Calculated properties

At the PBE0@PBE level, the (001) surface of ZnP<sub>2</sub>O<sub>6</sub> [C2/c] (7.1 Å thick) shows a CBM depth below vacuum of 3.97 eV.
According to GGA-PBEsol, the (11-20) surface of GaTaC<sub>2</sub> [R3m] (6.9 Å thick) has a CBM depth below vacuum of 3.64 eV.
According to rSCAN, the (100) surface of monoclinic GaAlO<sub>3</sub> (5.8 Å thick) has a CBM depth below vacuum of 3.45 eV.
According to GGA-PBEsol, a sheet of WSeTe (remark: doubtful) has a CBM depth below vacuum of 3.84 eV.